Simulation summary

With GGA-PBEsol, we obtain for a neutral Nb-site vacancy in rhombohedral Li$_{2}$TaNbO$_{6}$ (R3) (periodic cell with 40 atoms) a cell spin magnetic moment of 5 Bohr magnetons and a maximum atom-resolved spin moment of 0.827 Bohr magnetons.
With PET-OMat-S (machine-learned potential), we obtain for monoclinic W$_{2}$Mo$_{3}$ (C2/m) a formation energy of 0.0 eV atom⁻¹.
Calculations on orthorhombic Cs$_{2}$TeSe$_{2}$ (Cmc2$_{1}$) with GGA-PBE yield a mean nearest-neighbor distance d$_{NN}$(Se) of 2.595 Å.
With optB88-vdW, we obtain for the (11$\bar{2}$0) surface of hexagonal TiSiC$_{2}$ (P6$_{3}$mc) (4.8 Å slab) (remark: doubtful: it includes the strain energy of another functional's geometry) a specific surface energy of 2.2 J m⁻².
Calculations on Bi at the Ge position (site 1 of 3) in triclinic PdPtGe (P1) (1 out of 9) with r²SCAN yield an a-axis lattice constant of 3.628 Å, a lattice parameter b of 6.691 Å, a c-axis length of 6.721 Å, a doped-site bond distance d$_{avg}$, averaged over the 9 nearest neighbours of 2.804 Å and a per-atom volume change ΔV/V$_{0}$ of 2.749 %.
With GGA-PBEsol, we obtain for C14 TaFe$_{2}$ (remark: doubtful) an a-axis lattice constant of 4.697 Å and a c-axis length of 7.734 Å. Measurements on it find a = 4.8, c = 7.84 Å (MgZn2 type (C14)).
With GGA-PBE, we obtain for the (010) surface of MnP-type PdSi (Pnma) (10.4 Å slab) (remark: doubtful: it includes the strain energy of another functional's geometry) a specific surface energy of 1.4 J m⁻².
With HSE03, we obtain for a two-dimensional (2D) nanosheet of monoclinic SnSSe (P2$_{1}$/m) (2-layer slab) an ionisation energy of 6.5 eV.
Calculations on the (10-10) surface of MnPdGe (P-62m) (16.3 Å film) with GGA-PBEsol yield a net spin moment of 1.2 μ_B/atom.
With r²SCAN+rVV10, we obtain for a neutral As-site vacancy in rhombohedral SrSn$_{2}$As$_{2}$ (R$\bar{3}$m) (+1.6% biaxial (0001) strain, 35-atom supercell, elemental reference states) (remark: doubtful: it includes the strain energy of another functional's geometry) a formation energy of 2.4 eV.
Calculations on a two-dimensional (2D) nanosheet of Sn$_{4}$PbGe$_{3}$Se$_{8}$ with DFT-LDA yield a formation energy of -0.2 eV atom⁻¹.
With GGA-PBEsol, we obtain for a neutral In-site vacancy in TlInS$_{2}$-II (R$\bar{3}$m) (periodic cell with 28 atoms) a mean outward NN displacement Δr around the defect of 0.189 Å and a maximum change in position of a host atom of 0.195 Å.
Calculations on the (10$\bar{1}$0) surface of wurtzite CdTe (P6$_{3}$mc) (12.1 Å slab) with GGA-PBE yield an electron affinity (EA) of 4.1 eV. As measured, CdTe (cubic, F-43m) has an electron affinity of 4.28 eV.
Calculations on the (001) surface of monoclinic GeSi$_{2}$ (C2/m) (3.8-Å-thick slab passivated with hydrogen) with vdW-DF-cx (remark: doubtful: it includes the strain energy of another functional's geometry) yield a surface energy referenced to the bulk and molecular H$_{2}$ of 0.268 J m⁻².
With GGA-PBEsol, we obtain for the (100) surface of orthorhombic Pt$_{2}$GeSi (Pmn2$_{1}$) (7.3 Å slab) an electronic density of states near the Fermi level (within about 0.2 eV) of 0.427 states/eV per atom.
With GGA-PBE, we obtain for a two-dimensional (2D) nanosheet of GaSe an ionisation energy of 5.6 eV.
With rev-vdW-DF2, we obtain for rhombohedral AlIn$_{3}$Sb$_{3}$N (R3m) an energy relative to the composition-weighted average of In$_{4}$Sb$_{3}$N and Al$_{4}$Sb$_{3}$N in their P$\bar{4}$3m forms of -20.19 meV atom⁻¹.
With GGA-PBEsol, we obtain for a (001) surface slab of ZrGeO$_{4}$ (thickness ≈ 10 Å, Se substituted for the outermost O) an ionisation energy of 4.8 eV.
Calculations on the (110) surface of GeCSi4 (P-1) (9.2 Å film) with r²SCAN yield a specific surface energy of 2.1 J m⁻².
Calculations on Sn at the As position in pyrite-type PdAs$_{2}$ (1 out of 16) with GGA-PBEsol yield an electronic density of states near the Fermi level (within about 0.4 eV) of 0.339 states/eV per atom.
With PBE+D3(BJ), we obtain for ZrSnS4 (P-3m1) an a-axis lattice constant of 3.646 Å and a c-axis length of 11.47 Å.
With GLLB-SC, we obtain for a (10-10) film of ZnSe (about 10 Å thick, with Te for the outermost Se) a calculated E$_{g}$ of 2.1 eV.
Calculations on O at the N position in orthorhombic Al$_{2}$GaBNP$_{3}$ (Amm2) (1 out of 4) with GGA-PBEsol (remark: doubtful) yield a cell spin magnetic moment of 0.103 Bohr magnetons and a maximum atom-resolved spin moment of 0.016 Bohr magnetons.
Calculations on the (100) surface of tetragonal CoAl$_{6}$ (I4/mmm) (5.6 Å slab) with optB88-vdW (remark: doubtful: it includes the strain energy of another functional's geometry) yield a specific surface energy of 1.2 J m⁻².